(101)-oriented α-cristobalite SiO2 with surface concentrations of 2.4 × 10¹⁴ OSi(CH3)3/cm² and 2.4 × 10¹⁴ OH/cm², C atom (in a molecule with no bond to the surface; bonded to H, O and C) of intact adsorbed benzaldehyde, adsorbed at an areal density of 0.61/nm² | HSE06 ΔSCF on r²SCAN+rVV10 geometries (remark: its lab check passed, but had no case like this; one of several forms of this termination; at best metastable, as a reacted form is lower; less sure, as electrons probably drifted into a level that the hole pulls down) | core-level C 1s binding energy (from the vacuum level of the adsorbate-free surface, calibrated to one measured line): 292.61 eV
hydroxylated monoclinic HfO2(-111), with 2.3 terminal OH and 2.3 bridging OH per nm², C atom (in C11H19O2; bonded to H and 2 C) of reacted 2,2,6,6-tetramethyl-3,5-heptanedione (enol) (split into C11H19O2 (on Hf) and H (on O)), coverage 0.57 per nm² | HSE06 ΔSCF on r²SCAN+rVV10 geometries (remark: not checked against measurements; other products may be lower) | core-level C 1s binding-energy shift (relative to C bonded to H and 2 C in gaseous Hthd): -0.44 eV